Calculated properties

When a (110)-oriented surface of monoclinic GaCuSeS (No. 9) (terminated by Cu over Se and Cu, from the bulk band edges) is calculated with r2SCAN, the ionisation energy is 5.11 eV. When a H interstitial defect in hexagonal SnSrSi3O9 (No. 188) (growth conditions most conducive to defect formation) is calculated with r²SCAN with HSE06 band edges, the defect formation enthalpy with the Fermi energy at midgap is 0.82 eV. We ran HSE06 on a random alloy of Ga0.104In0.896Se (No. 160) and found that its calculated energy band gap is 1.19 eV. When a random alloy of Si0.333Ge2.667N4 (No. 176) is calculated with r2SCAN, the formation energy per atom is -0.28 eV/atom.